DFT results

tetragonal bismuth scandate (P4mm), at 5 GPa
functional: GW (G₀W₀@PBEsol)
theoretical smallest direct gap: 3.233 eV

Hf2N2ClBr, sheet
functional: HSE06@PBE
theoretical smallest direct gap: 3.654 eV

orthorhombic cadmium zinc tin oxide CdZnSnO₄ (Pmc2₁)
functional: HSE06@PBE
theoretical smallest direct gap: 2.358 eV

monoclinic O₈SiTi₃ (C2/m), -2% biaxial strain parallel to (001)
functional: DFT-PBEsol
theoretical smallest direct gap: 1.667 eV

C (Fd-3m)
functional: DFT-PBEsol
theoretical smallest direct gap: 5.535 eV
experiment: smallest direct gap 7.02 eV (diamond, single crystal, 295 K, type IIb, optical)

trigonal In₄SSe₃ (P3m1)
functional: GW (G₀W₀@PBE)
remark: doubtful: differences from other cells or methods may come from unequal k-meshes, smearings or other settings
theoretical smallest direct gap: 0.941 eV

rhombohedral cadmium metastannate
functional: DFT-PBEsol
theoretical smallest direct gap: 1.222 eV
experiment: band gap 3.07 eV (ilmenite)

cubic OSSn (P2₁3)
functional: HSE06@PBE
theoretical smallest direct gap: 1.107 eV

rutile stannic oxide (P4₂/mnm), +3% axial strain in the [001] direction
functional: GW (G₀W₀@PBE)
theoretical smallest direct gap: 2.087 eV
experiment: unstrained SnO2 (tetragonal, P42/mnm): band gap 3.6 eV

monoclinic Bi₃SbSeTe₅ (Pm), -1.6% axial strain in the [100] direction
functional: PBE0@PBE
theoretical smallest direct gap: 1.045 eV

SnPtS4 (P2/m)
functional: optB88-vdW
theoretical smallest direct gap: 1.069 eV

tetragonal AsMg₂RbSe (I4̄m2), -0.5% biaxial strain parallel to (001)
functional: DFT-HSE06
theoretical smallest direct gap: 1.476 eV

monoclinic C₂N₂S₂Sr (C2/c), (001) in-plane biaxial strain of -3%, no out-of-plane cell relaxation
functional: optB88-vdW
theoretical smallest direct gap: 3.779 eV

orthorhombic GeSi (Pmma)
functional: PW91
theoretical smallest direct gap: 0.479 eV

orthorhombic AlB₇N₈ (Cmm2)
functional: HSE06@PBE
theoretical smallest direct gap: 5.437 eV

Janus SnSSe (P3m1), +2.4% biaxial strain in the (0001) plane
functional: PBE+D3(BJ)
theoretical smallest direct gap: 0.644 eV